Compound	Space group	System	Method	Remark	Result
β-Ga2O3	-	Re-on-Ga substitution, at the Ga site with 6 O neighbors (average distance 2.00 Å), spin moment 2 μB in the +2 charge state and 3 μB in the +1 charge state	DFT-r2SCAN	this method missed its lab check	(+2/+1) level relative to the valence band maximum 1.13 eV; (+2/+1) level's depth below the conduction band minimum 1.89 eV
Te-site NH2 substitutional in a freestanding trigonal-prismatic (2H) MoTe2 monolayer	-	-	r2SCAN+rVV10 + spin-orbit coupling	such values missed their lab check	(+1/0) level relative to the valence band maximum 0.54 eV; (+1/0) level's depth below the conduction band minimum 0.49 eV; vacuum-referenced (+1/0) charge transition level -4.40 eV
monoclinic ZrO2	P2_1/c, monoclinic	Mn-on-Zr substitution, total magnetic moment 1 μB for q = +2 and 2 μB for q = +1	DD-r2SCAN	the spin is unsure; may be a broken-symmetry spin state; the host itself traps this carrier about as well	(+2/+1) level relative to the valence band maximum 0.90 eV; (+2/+1) level's depth below the conduction band minimum 5.11 eV
bixbyite In2O3	Ia-3	Te on O's site, in its lowest form at each charge	DFT-r2SCAN	not checked against measurements	(+2/0) level relative to the valence band maximum 1.48 eV; pressure coefficient of the (+2/0) transition level relative to the valence band maximum 7 meV/GPa; pressure dependence of the (+2/0) level depth below E_C, d(E_C − E_T)/dP 27 meV/GPa
sapphire (Al2O3)	-	N in an interstitial position, total magnetic moment 1 μB for q = 0 and 0 μB for q = -1, metastable configuration at q = -1	DD-r2SCAN	-	(0/-1) level relative to the valence band maximum 5.02 eV; (0/-1) level's depth below the conduction band minimum 5.13 eV
HfZrO4	P-1, triclinic	Pt-on-Hf substitution, alloy with an ordered atomic arrangement	DD-RSH-CAM	spin-orbit coupling matters here, and is left out; less sure for a partly filled d or f shell	(+1/0) level relative to the valence band maximum 1.63 eV; (+1/0) level's depth below the conduction band minimum 4.90 eV; (0/-2) level relative to the valence band maximum 3.50 eV; (0/-2) level's depth below the conduction band minimum 3.03 eV; (-2/-4) level relative to the valence band maximum 5.39 eV; (-2/-4) level's depth below the conduction band minimum 1.14 eV
alpha-As2Te3	C2/m	Nb on As's site, on the 4i site with 6 Te neighbours at a mean 2.87 Å	DD-RSH-CAM	not converged with the cell's size; spin-orbit coupling matters here, and is left out; less sure for a partly filled d or f shell; a charge may not be stable; this method missed its lab check	(+1/-2) level relative to the valence band maximum 0.51 eV; (+1/-2) level's depth below the conduction band minimum 0.10 eV
cubic CeO2	-	P in an interstitial position	DD-RSH-CAM	a lower state may be missing; r2SCAN misplaces the host's 4f levels; this method missed its lab check	(+4/-1) level relative to the valence band maximum 3.81 eV; (+4/-1) level's depth below the conduction band minimum 1.33 eV
rutile MgF2	P42/mnm	Nb on Mg's site	r2SCAN with HSE06 band edges	less sure for a partly filled d or f shell; an unsure finite-size correction; the host's gap may be too narrow	(+3/+2) level relative to the valence band maximum 2.08 eV; (+3/+2) level's depth below the conduction band minimum 7.39 eV; (+2/+1) level relative to the valence band maximum 4.12 eV; (+2/+1) level's depth below the conduction band minimum 5.34 eV
GaAs	-	Ir-on-Ga substitution, total magnetic moment 0 μB for q = +2 and 1 μB for q = +1	DD-r2SCAN	-	(+2/+1) level relative to the valence band maximum 0.13 eV; (+2/+1) level's depth below the conduction band minimum 1.21 eV
α-quartz SiO2	P3_221, trigonal	pair made of a C-on-O substitution and K in an interstitial position, lowest-energy configuration for each charge state	DFT-HSE06	not checked against measurements	(0/-1) level relative to the valence band maximum 4.17 eV; pressure coefficient of the (0/-1) transition level relative to the valence band maximum -2 meV/GPa; pressure dependence of the (0/-1) level depth below E_C, d(E_C − E_T)/dP 107 meV/GPa
GaSb	-	Li in an interstitial position	r2SCAN+rVV10 with HSE06 band edges + a hydrogenic model with r2SCAN's band mass	an unsure finite-size correction; a lower state may be missing; spin-orbit coupling matters here, and is left out	(+1/0) level relative to the valence band maximum 0.88 eV; (+1/0) level's depth below the conduction band minimum 0.00 eV
cubic GaAl3P4	P-43m, cubic	Ir-on-Ga substitution, alloy with an ordered atomic arrangement	DD-RSH-CAM	spin-orbit coupling matters here, and is left out; less sure for a partly filled d or f shell	(+2/+1) level relative to the valence band maximum 0.38 eV; (+2/+1) level's depth below the conduction band minimum 2.08 eV; (+1/0) level relative to the valence band maximum 1.02 eV; (+1/0) level's depth below the conduction band minimum 1.44 eV; (0/-1) level relative to the valence band maximum 1.45 eV; (0/-1) level's depth below the conduction band minimum 1.02 eV
MgAl2O4 spinel	-	Sn-on-Mg substitution	DD-RSH-CAM	the host's gap may be too wide	(+2/+1) level relative to the valence band maximum 5.67 eV; (+2/+1) level's depth below the conduction band minimum 3.57 eV; (+1/0) level relative to the valence band maximum 6.03 eV; (+1/0) level's depth below the conduction band minimum 3.21 eV
rhombohedral Pb2ZrTiO6	R3m, rhombohedral	Mn-on-Zr substitution	DFT-HSE06	less sure for a partly filled d or f shell; the host's gap is unsure; this method missed its lab check	(0/-1) level relative to the valence band maximum 1.45 eV; (0/-1) level's depth below the conduction band minimum 2.47 eV; (-1/-2) level relative to the valence band maximum 1.90 eV; (-1/-2) level's depth below the conduction band minimum 2.02 eV
diamond cubic Si	Fd-3m	Pt on Si's site next to interstitial C, net spin 1 μB at charge +1 and 0 μB at charge 0, in a metastable form at charge +1	HISS	the same atoms are lower as another defect; the spin is unsure; this method missed its lab check	(+1/0) level relative to the valence band maximum 0.23 eV; (+1/0) level's depth below the conduction band minimum 1.19 eV
InAlP2	P-4m2	As on In's site	r2SCAN with HSE06 band edges	-	(+2/+1) level relative to the valence band maximum 0.63 eV; (+2/+1) level's depth below the conduction band minimum 1.64 eV; (+1/0) level relative to the valence band maximum 1.06 eV; (+1/0) level's depth below the conduction band minimum 1.21 eV
3R-MoS2	-	Ag-on-Mo substitution	r2SCAN+rVV10 with HSE06 band edges	less sure for a partly filled d or f shell	(0/-1) level relative to the valence band maximum 0.58 eV; (0/-1) level's depth below the conduction band minimum 0.85 eV
tetragonal GaAlSb2	P-4m2, tetragonal	K-on-Ga substitution, alloy with an ordered atomic arrangement	DD-RSH-CAM	spin-orbit coupling matters here, and is left out; a charge may not be stable	(0/-1) level relative to the valence band maximum 0.39 eV; (0/-1) level's depth below the conduction band minimum 0.77 eV; (-1/-2) level relative to the valence band maximum 0.56 eV; (-1/-2) level's depth below the conduction band minimum 0.60 eV
4H-SiC	-	pair made of a Si-on-C antisite and the C vacancy, lowest-energy configuration for each charge state	DFT-r2SCAN	not checked against measurements	(+2/+1) level relative to the valence band maximum 0.84 eV; pressure coefficient of the (+2/+1) transition level relative to the valence band maximum -7 meV/GPa; pressure dependence of the (+2/+1) level depth below E_C, d(E_C − E_T)/dP 9 meV/GPa
orthorhombic Si2N2O	Cmc2_1, orthorhombic	Ti-on-Si substitution, total magnetic moment 1 μB for q = -1 and 2 μB for q = -2	DFT-r2SCAN	one charge is never the lowest (negative U); the spin is unsure; one charge would lose its carrier to a band; this method missed its lab check	(-1/-2) level relative to the valence band maximum 5.85 eV; (-1/-2) level's depth below the conduction band minimum -0.22 eV
oxygen interstitial (O_i) in amorphous InGaZnO4	-	at a site where it rests at charge 0 as a peroxide ion, with O bonded to Ga at 1.87 Å, Zn at 2.24 Å, and O bonded to Zn at 2.02 Å, Zn at 2.17 Å, In at 2.31 Å	DFT-HSE06	a learned potential made the glass; not checked against measurements, and a related check on crystals missed; one site in one model; includes a lasting rearrangement of the glass	(0/-2) level relative to the valence band maximum 1.65 eV
monoclinic InAl7N8	Cm, monoclinic	Nb-on-Al substitution, ordered-alloy cell, site 4b, N coordination number 4, mean interatomic distance to these N atoms 1.90 Å	DD-RSH-CAM	less sure for a partly filled d or f shell	(+2/+1) level relative to the valence band maximum 3.00 eV; (+2/+1) level's depth below the conduction band minimum 2.22 eV; (+1/0) level relative to the valence band maximum 3.86 eV; (+1/0) level's depth below the conduction band minimum 1.36 eV
rutile TiO2	P42/mnm	Rh on Ti's site	DFT-HSE06	less sure for a partly filled d or f shell; the host's gap is unsure	(0/-1) level relative to the valence band maximum 1.21 eV; (0/-1) level's depth below the conduction band minimum 2.21 eV